{"formula": "initially bare Ge(100), with buckled dimers (p(2×2)), then modified (added F: 1.6 per nm²)", "case": "recoil ejection of F from the surface, kick along the outward normal to the F atom, which has 1 F-Ge bond to the surface and is outermost, 1.28 nm² cell at 0 K", "xc": "r²SCAN", "remark": "Bader's method divides the host's own bonds unreliably", "mean partial charge from Bader analysis on the germanium attached to it before momentum transfer [e]": 0.60}